First-principles data

GdIrSb (#62); r2SCAN meta-GGA; total magnetic moment per atom 0.00 μB/atom
ScZr2W6 (#164), (0001) surface plane; DFT (PBE); E_surf 2.51 J/m2
H3CO–Si–Si–CH3 dimers at +1% strain; r2SCAN ΔSCF with a full core hole; Si 2p chemical shift for the right-hand atom 0.23 eV
GaAs:Zn (N_Zn = 10^19.3 cm⁻³, T_growth = 900 °C, anion share = 0.7); VASP (PBEsol with hybrid band edges); log10 of the free hole concentration p in cm⁻³ 19.30; chemical-potential supersaturation -0.475 eV
L12 TiIr3, (111) surface plane; DFT (PBE); E_surf 2.50 J/m2
ilmenite NaSbO3; r2SCAN meta-GGA; density ρ 4.94 g cm⁻³; energy above the convex hull of competing phases -86 meV per atom; atomization energy per atom 4.22 eV per atom; vs experimental value: density 4.8 g/cm³ (powder, commercial grade, about 95% pure)
NbRh3 (Pm-3m); DFT (PBE); ΔEf -0.54 eV per atom
Th2Hg (#140), (101) surface plane; DFT (PBE); E_vac − EF 3.39 eV
Hg4SiO4 (#88); r2SCAN+rVV10; volume 19.2 Å3/atom
platinum on the (0001) face of ruthenium (temperature 160 °C, pressure 100 Pa); VASP (RPBE); minimum energy change for swapping with a second-layer atom 0.61 eV; E_act for O + H 0.96 eV; activation energy for OH + H 0.60 eV; log₁₀ of the cleaning time t_clean in s 0.05
GaSb:Zn (N_Zn = 10^20.53 cm⁻³, T_growth = 700 °C, anion share = 0.8); HSE (33% exact exchange) with PBEsol spin-orbit shift; acceptor binding energy 0.0106 eV
Au Σ11(113) with Hf and Pt; DFT (PBE); EGB -0.124 J/m2; work of separation 1.77 J/m2; segregation energy ΔE_seg for the least favourably bound solute atom -0.421 eV; GB excess volume 0.968 Å
PbTaF7 (P21/m); HSE06 hybrid DFT; calculated minimum direct energy gap 6.96 eV
LaNbN2 (#166); r2SCAN meta-GGA; volume 13.5 Å3/atom
NbSBr (#160), (11-20) surface plane; learned potential, on a structure that it relaxed and DFT didn't; E_ads(CO) from MLIP relaxation -0.88 eV
Gd4Ru3Pd (#229), (110) surface plane; RPBE; ΔE_N (RPBE) -1.26 eV
LuFe2SiC (#63); r2SCAN meta-GGA; ΔEf -0.45 eV per atom
ScZr3 (#221); DFT (PBE); total magnetic moment per atom 0.00 μB/atom
Tc4NiC2 (#12); r2SCAN meta-GGA; ΔEf 0.05 eV per atom
Er4ReHO3(C2O4)2(HPO3)3·8H2O (#1); r2SCAN meta-GGA; volume 10.3 Å3/atom
Li2PdSb (#216); r2SCAN+rVV10; ΔEf -0.68 eV per atom
SmCoGe2 (#63); r2SCAN meta-GGA; ΔEf -0.65 eV per atom
BaSnI (#164); r2SCAN+rVV10; ΔEf -1.33 eV per atom
Li2CdGeS4 (#31); r2SCAN meta-GGA; calculated energy band gap 2.83 eV; vs experimental value: optical gap 3.15 eV (powder, direct, diffuse reflectance)
antiperovskite MgNi3C, (111) surface plane; r2SCAN meta-GGA; E_surf 1.97 J/m2
Y4Mg4H (#123); r2SCAN meta-GGA; ΔEf -0.17 eV per atom
Cs2Li2Pt3Ga4 (#164), (0001) surface plane; DFT (PBE); E_surf 0.07 J/m2
Rh2In2Sn (#156); r2SCAN meta-GGA; density ρ 9.60 g cm⁻³; energy above the convex hull of competing phases 7 meV per atom; atomization energy per atom 4.24 eV per atom; N(EF) 0.41 per eV per atom
BeZnPoTe (#31); r2SCAN+rVV10; calculated energy band gap 1.56 eV
ZnAl8As9 (I-4m2), (332) surface; r2SCAN meta-GGA; E_vac − EF 5.59 eV
YSbSe (#44), non-spin-polarized; r2SCAN+rVV10; ΔEf -1.54 eV per atom
Cu: the Cu(111) surface with 1 Cu, 2 O and 1 S added, structure 043a04; our DFT code (PBEsol); E − E_start -0.44 eV